Simulation summary

## AsBi3Ge5O18Pb (P1)
G0W0 with spin-orbit coupling results
calculated bandgap energy: 4.0 eV

## β-B2HfO5
r2SCAN results
calculated bandgap energy: 5.0 eV

## Sc2S3 (C2/m)
HSE06 results
calculated bandgap energy: 2.2 eV
experiment: Sc2S3 (Fddd): band gap = 2.78 eV

## Be2GeN4Si (Pmn21)
G0W0 with spin-orbit coupling results
calculated bandgap energy: 6.5 eV

## Ag7Al8INiTe15 (P1)
HSEsol results
calculated bandgap energy: 1.2 eV

## Ca4Ni3O28P8V (P1)
r2SCAN+U results
calculated bandgap energy: 1.6 eV

## Cu2MgZr2 (P4/mbm)
PBEsol results
calculated bandgap energy: 0.0 eV

## Ti9Ta3Sn3C8Bi3 (Pm)
r2SCAN results
calculated bandgap energy: 0.0 eV